Simulation summary

Task: estimate the DFT (r2SCAN) result for orthorhombic YNiGe$_{2}$ (Immm).
Answer: theoretical density 6.95 g/cc, formation energy with respect to competing phases 14 meV per atom, E$_{coh}$ per atom 4.86 eV per atom and total DOS at the Fermi energy 0.37 per eV per atom

Q: What does DFT (r2SCAN) give for BaInPF (R-3m)?
A: The theoretical density is 5.00 g/cc, the formation energy with respect to competing phases is 20 meV per atom and the E$_{coh}$ per atom is 4.21 eV per atom.

Q: What does DFT (r2SCAN) give for rhombohedral RbNaTa$_{2}$O$_{6}$ (R3m)?
A: The theoretical density is 7.37 g/cc, the formation energy with respect to competing phases is 32 meV per atom and the E$_{coh}$ per atom is 6.32 eV per atom.

Task: estimate the DFT (r2SCAN) result for cubic Ni$_{2}$ZnSi (Fm$\bar{3}$m).
Answer: theoretical density 7.87 g/cc, formation energy with respect to competing phases 59 meV per atom, E$_{coh}$ per atom 4.23 eV per atom and total DOS at the Fermi energy 0.40 per eV per atom

Q: What does DFT (PBEsol) give for orthorhombic SrMgF$_{4}$ (Cmc2$_{1}$)?
A: The theoretical density is 3.91 g/cc.
In experiments on SrMgF4 (Cmcm), the density is 3.9 g/cm³ (X-ray density, X-ray powder diffraction).

Task: estimate the DFT (r2SCAN) result for Ca2TiGeO6 (P21/c).
Answer: theoretical density 4.58 g/cc, formation energy with respect to competing phases 27 meV per atom and E$_{coh}$ per atom 5.94 eV per atom

Task: estimate the DFT (r2SCAN) result for chalcopyrite CuBSe$_{2}$.
Answer: theoretical density 5.71 g/cc and E$_{coh}$ per atom 3.97 eV per atom

Task: estimate the DFT (r2SCAN) result for tetragonal CsCu$_{4}$S$_{3}$ (P4/mmm).
Answer: theoretical density 5.31 g/cc, formation energy with respect to competing phases 14 meV per atom, E$_{coh}$ per atom 3.67 eV per atom and total DOS at the Fermi energy 0.49 per eV per atom

Task: estimate the DFT (r2SCAN) result for rhombohedral Ca$_{3}$La$_{2}$Zn$_{5}$Se$_{4}$ (R$\bar{3}$m).
Answer: theoretical density 5.28 g/cc, formation energy with respect to competing phases 30 meV per atom, E$_{coh}$ per atom 3.69 eV per atom and total DOS at the Fermi energy 0.37 per eV per atom

Task: estimate the DFT (r2SCAN) result for rhombohedral Rb$_{2}$LiAlF$_{6}$ (R$\bar{3}$m).
Answer: theoretical density 3.93 g/cc, formation energy with respect to competing phases -23 meV per atom and E$_{coh}$ per atom 4.66 eV per atom

Task: estimate the DFT (r2SCAN) result for rhombohedral Ca$_{2}$Sn$_{2}$GeTe$_{5}$ (R$\bar{3}$m).
Answer: theoretical density 5.44 g/cc, formation energy with respect to competing phases 45 meV per atom and E$_{coh}$ per atom 3.44 eV per atom

Task: estimate the vdW-DF3-opt2 result for rhombohedral Lu$_{2}$OsCl$_{2}$ (R$\bar{3}$m) (nonmagnetic calculation).
Answer: theoretical density 9.26 g/cc and total DOS at the Fermi energy 0.535 per eV per atom

Q: What does DFT (r2SCAN) give for hexagonal RaSr$_{3}$ (P6$_{3}$/mmc)?
A: The theoretical density is 3.32 g/cc.

Task: estimate the r2SCAN+rVV10 result for BaZnCl4 (Pnna).
Answer: theoretical density 3.41 g/cc, formation energy with respect to competing phases -4 meV per atom and E$_{coh}$ per atom 3.76 eV per atom

Task: estimate the r2SCAN+rVV10 result for orthorhombic LiSrSb (Pnma).
Answer: theoretical density 4.41 g/cc, formation energy with respect to competing phases -86 meV per atom and E$_{coh}$ per atom 3.26 eV per atom

Q: What does DFT (r2SCAN) give for tetragonal PdAg$_{4}$Zn$_{4}$In (P4mm)?
A: The theoretical density is 9.48 g/cc, the E$_{coh}$ per atom is 2.51 eV per atom and the total DOS at the Fermi energy is 0.241 per eV per atom.

Q: What does r2SCAN+rVV10 give for trigonal PbZnTe$_{2}$ (P3m1)?
A: The theoretical density is 6.84 g/cc, the formation energy with respect to competing phases is 74 meV per atom and the E$_{coh}$ per atom is 2.89 eV per atom.

Q: What does r2SCAN+rVV10 give for orthorhombic LiCu$_{2}$B (Cmcm)?
A: The theoretical density is 5.98 g/cc, the E$_{coh}$ per atom is 3.97 eV per atom and the total DOS at the Fermi energy is 0.24 per eV per atom.

Task: estimate the DFT (r2SCAN) result for rock-salt NbO (Fm$\bar{3}$m).
Answer: theoretical density 7.98 g/cc, E$_{coh}$ per atom 6.05 eV per atom and total DOS at the Fermi energy 0.444 per eV per atom
Measurements on NbO (Pm-3m) find a cohesive energy of 7.3 eV per atom (heat of atomization of crystalline solid). Measurements on NbO (cubic, Pm-3m) find a density of 7.3 g/cm³ (theoretical density).

Q: What does r2SCAN+rVV10 give for LiAgCeCl6 (P312)?
A: The theoretical density is 3.49 g/cc, the formation energy with respect to competing phases is 17 meV per atom and the E$_{coh}$ per atom is 3.77 eV per atom.

Task: estimate the DFT (r2SCAN) result for trigonal HfBCl (P$\bar{3}$m1).
Answer: theoretical density 7.93 g/cc, formation energy with respect to competing phases 76 meV per atom, E$_{coh}$ per atom 6.06 eV per atom and total DOS at the Fermi energy 0.20 per eV per atom

Task: estimate the DFT (r2SCAN) result for SrLaOs2N4 (P4/mmm).
Answer: theoretical density 9.49 g/cc, formation energy with respect to competing phases -14 meV per atom, E$_{coh}$ per atom 5.87 eV per atom and total DOS at the Fermi energy 0.27 per eV per atom

Q: What does DFT (r2SCAN) give for monoclinic Er$_{3}$NiSi$_{3}$ (C2/m)?
A: The theoretical density is 8.07 g/cc, the formation energy with respect to competing phases is 6 meV per atom and the total DOS at the Fermi energy is 0.54 per eV per atom.

Task: estimate the DFT (r2SCAN) result for tetragonal BaBe$_{2}$N$_{2}$ (I4/mcm).
Answer: theoretical density 4.53 g/cc, formation energy with respect to competing phases -109 meV per atom and E$_{coh}$ per atom 4.99 eV per atom

Task: estimate the DFT (r2SCAN) result for rhombohedral LiScS$_{2}$ (R$\bar{3}$m).
Answer: theoretical density 2.69 g/cc, formation energy with respect to competing phases -84 meV per atom and E$_{coh}$ per atom 4.90 eV per atom

Task: estimate the DFT (r2SCAN) result for hexagonal Y$_{2}$PtC (P6$_{3}$/mmc).
Answer: theoretical density 8.11 g/cc

Task: estimate the DFT (PBE) result for Ba2NbSbO6 (R3).
Answer: theoretical density 5.76 g/cc, formation energy with respect to competing phases 80 meV per atom and E$_{coh}$ per atom 5.68 eV per atom

Q: What does DFT (r2SCAN) give for monoclinic NbOI$_{2}$ (C2)?
A: The theoretical density is 5.26 g/cc, the formation energy with respect to competing phases is -42 meV per atom and the E$_{coh}$ per atom is 4.41 eV per atom.

Task: estimate the DFT (r2SCAN) result for tetragonal Pd$_{5}$SnP (P4/mmm).
Answer: theoretical density 10.37 g/cc, formation energy with respect to competing phases -34 meV per atom, E$_{coh}$ per atom 4.43 eV per atom and total DOS at the Fermi energy 0.44 per eV per atom

Task: estimate the r2SCAN+rVV10 result for trigonal Bi$_{3}$Te$_{2}$S (P$\bar{3}$m1).
Answer: theoretical density 7.80 g/cc, formation energy with respect to competing phases 4 meV per atom, E$_{coh}$ per atom 2.90 eV per atom and total DOS at the Fermi energy 0.03 per eV per atom
Experimentally, it has a density of 8.03 g/cm³ (sulphotsumoite, from X-ray cell).

Task: estimate the DFT (r2SCAN) result for tetragonal LuPd$_{2}$Cd (P4/mmm).
Answer: theoretical density 11.33 g/cc, E$_{coh}$ per atom 4.11 eV per atom and total DOS at the Fermi energy 0.57 per eV per atom

Task: estimate the r2SCAN+rVV10 result for Li2Mg4Hf9N14 (C2/m).
Answer: theoretical density 9.51 g/cc, formation energy with respect to competing phases 81 meV per atom, E$_{coh}$ per atom 6.44 eV per atom and total DOS at the Fermi energy 0.14 per eV per atom